We ran r2SCAN on an O atom (of a hydroxyl; neighbours In at 2.13 Å (which has 5 O), In at 2.14 Å (6 O); H at 0.965 Å; 0.96 Å from the defect) at interstitial H (charge +1; as a hydroxyl; nearest metals In at 2.6 Å, In at 2.7 Å, Zn at 3.0 Å, Zn at 3.6 Å and Zn at 3.8 Å) in InGaZnO4 in a low-density amorphous state at 4.75 g/cm³ (remark: not checked against measurements; a learned potential made the glass; without the cell's charged background, about 0.2 eV higher per unit of positive charge; with the core hole its sign may differ) and found that its O 1s binding energy shift in the initial-state approximation, relative to the O mean in the pristine film is 1.13 eV and its O 1s binding energy shift without final-state effects, relative to the same atom in the absence of the defect is 1.16 eV.